Simulation summary

We ran DFT-HSE06 on rhombohedral Ca3Mg3Al4C4O4 in #166 and found that its formation energy is -1.3 eV/atom.

When orthorhombic Be2GeB2O7 in #44 is calculated with DFT-r2SCAN, the formation energy is -2.4 eV/atom.